{"compound": "Au2AgGa", "space_group": "I4/mmm", "system": "on the lattice of Pt2AgGa", "method": "HSE03+SOC", "remark": "doubtful", "average Fermi velocity [10⁵ m/s]": 14.12}
{"compound": "Hg2Pb2AsP2Sb", "space_group": "C2", "method": "PET-MAD-S 1.6 (machine-learned potential)", "softest optical mode frequency at q = 0 (negative if unstable) [1/cm]": 26.37}